First-principles data

- Pt2MnGa [No. 225]: r²SCAN density of states within about 0.2 eV of the Fermi energy 0.434 states/eV per atom, mean carrier speed at the Fermi energy 7.672 10⁵ m/s, spin polarization around the Fermi energy -15.65 %, largest single-site spin moment (m_max) 3.893 μ_B